Calculated properties

Q: What does DFT-LDA give for a (110)-oriented film of MnNi2Al3 (about 8 Å thick, with zinc in place of the outermost aluminum)?
A: The density of states within about 0.2 eV of the Fermi level is 0.651 states/eV per atom and the largest spin moment on one atom is 3.671 μB.

Q: What does DFT (r2SCAN) give for the (1 0 0) face of orthorhombic W5Ag3 (space group Immm, No. 71) (t_film = 8.3 Å)?
A: The density of states within about 0.2 eV of the Fermi level is 0.766 states/eV per atom.

Task: estimate the DFT (r2SCAN) result for the (11-20) face of rhombohedral SrNbO3 (space group R-3c, No. 167) (t_film = 11.4 Å).
Answer: density of states within about 0.2 eV of the Fermi level 0.361 states/eV per atom

Q: What does r2SCAN+SOC give for the (1 0 0) face of tetragonal Au2PdSn (space group I-4m2, No. 119) (t_film = 6.1 Å) (remark: doubtful)?
A: The density of states within about 0.2 eV of the Fermi level is 0.408 states/eV per atom.

Task: estimate the r2SCAN+SOC result for the (100) surface of LaAg2Sn2 (space group I4/mmm) (4.5 Å film) (remark: doubtful).
Answer: density of states within about 0.2 eV of the Fermi level 0.335 states/eV per atom

Task: estimate the HSE06+D3(BJ) result for a two-dimensional structure of monoclinic WSeTe (space group C2/m, No. 12) (thickness 1 layer).
Answer: density of states within about 0.2 eV of the Fermi level 0.174 states/eV per atom

Q: What does hybrid DFT (HSE06) give for a (110)-oriented film of Pd2Au8Ag (ca. 8 Å thick, in the ordered crystal's own setting, outermost Au sites occupied by Ni)?
A: The density of states within about 0.2 eV of the Fermi level is 0.237 states/eV per atom, the spin polarisation near the Fermi level is -0.28 % and the largest spin moment on one atom is 1.011 μB.

Q: What does BEEF-vdW give for a (100)-oriented film of Pt2Pd2Sn (~9 Å slab cut parallel to {100} of the tetragonal parent structure, with Ni occupying the outermost Pd sites)?
A: The density of states within about 0.2 eV of the Fermi level is 0.874 states/eV per atom, the spin polarisation near the Fermi level is -31.66 % and the largest spin moment on one atom is 0.516 μB.